r²SCAN predicts that tetragonal Ru₁₀MnNb₅B₄ [P4/m] has an average Bader volume of Nb of 12.7 Å^3, an average Bader volume of Mn of 10.4 Å^3, an average Bader volume of Ru of 15.8 Å^3 and an average Bader volume of B of 7.2 Å^3.

r²SCAN gives orthorhombic CoGdB₄ [Pbam] a stiffness coefficient c44 of 148 GPa, a stiffness coefficient c55 of 154 GPa and a stiffness coefficient c66 of 219 GPa.

r2SCAN+U gives CrIrSbO6 [P42nm] a CBM effective mass of 6.00 m0.

r2SCAN+rVV10 predicts that C12H6N4O2Zn [Pc] has a stiffness coefficient c46 of -11.3 GPa.

r²SCAN predicts that monoclinic Fe₂Zr₃Sc₂ [C2/m] has a d ln M/d ln V of 2.39 and a K of 85.9 GPa.

HSE06 gives Rb2K5Au3O2 [I4/mmm] a calculated band gap of 1.5 eV.

r2SCAN shifted to the HSE06 gap predicts that Ca2BiF [P4/nmm] has a refractive index extrapolated to infinite wavelength of 2.70, an ε_∞ of 7.28, an optical constant n at 589 nm of 3.30, a long-wavelength birefringence of 0.107, a Δn(589 nm) of 0.538 and a direct absorption onset at α = 1 μm⁻¹ of 2.06 eV.

r2SCAN shifted to the HSE06 gap predicts that Cu2ZrTe2Se [C2/m] has a refractive index extrapolated to infinite wavelength of 3.46, an ε_∞ of 12.0, an optical constant n at 589 nm of 3.86, a long-wavelength birefringence of 0.365, a Δn(589 nm) of 0.661 and a direct absorption onset at α = 1 μm⁻¹ of 0.90 eV.

r²SCAN gives cubic SnCuNiY [F4̄3m] an interband ε_2 at 3 eV of 11 and an interband ε_2 at 5 eV of 11.

r2SCAN+U predicts that rhombohedral Cr₃FeMn₂O₈ [R3̄m] has a m_e* in the ab plane of 19 m0.

r²SCAN predicts that hexagonal Zn₂Co₃La [P6/mmm] has a number of electrons in occupied 3d states per Zn atom of 9.9 and a DOS-weighted average of E − E_F over occupied Zn 3d states of -7.61 eV.

r²SCAN predicts that Ta5Al4 [P63/mcm] has a bandgap calculated with spin–orbit coupling (SOC) of 0.00 eV.